DFT results

We ran r²SCAN on La₃Y₃P₂As₄ (space group C2, no. 5) (-1.5% strain applied along the [010] axis) and found that its lattice constant a is 7.336 Å, its lattice constant b is 12.47 Å, its lattice constant c is 7.334 Å, its density is 5.481 g/cm³, its mean distance to the nearest neighbour is 2.933 Å and its shortest distance from As to its first shell of neighbours is 2.929 Å.
We ran PBEsol on V₂FePt₅ (space group Cmmm, no. 65) (remark: doubtful) and found that its formation energy is -0.46 eV/atom.